Formula	Symmetry	Method	Result
Cd6HgS6Se	R3m	DFT-PBEsol	stiffness matrix element C13 42.66 GPa; stiffness matrix element C33 93.70 GPa; stiffness matrix element C44 14.62 GPa; νH 0.370; longitudinal acoustic velocity (polycrystalline average) 3.913 km s⁻¹; transverse sound velocity vt of the polycrystalline aggregate 1.778 km s⁻¹
Al1 Mn1 Sn1	I4mm	DFT-HSE06	stiffness matrix element C13 104.9 GPa; stiffness matrix element C33 203.8 GPa; stiffness matrix element C44 129.2 GPa; νH 0.223; longitudinal acoustic velocity (polycrystalline average) 6.059 km s⁻¹; transverse sound velocity vt of the polycrystalline aggregate 3.616 km s⁻¹
Be3 Cd1 S3 Se1	R3m	DFT-PBEsol	stiffness matrix element C13 42.64 GPa; stiffness matrix element C33 188.1 GPa; stiffness matrix element C44 32.11 GPa; νH 0.278; longitudinal acoustic velocity (polycrystalline average) 5.887 km s⁻¹; transverse sound velocity vt of the polycrystalline aggregate 3.267 km s⁻¹
NbRhPtCu	I-4m2	DFT-PBEsol	stiffness matrix element C13 206.3 GPa; stiffness matrix element C33 367.3 GPa; stiffness matrix element C44 121.2 GPa; directionally averaged bare plasma frequency 5.171 eV; basal-plane Drude plasma energy ħω_p 4.684 eV; free-carrier plasma energy in the c direction 6.028 eV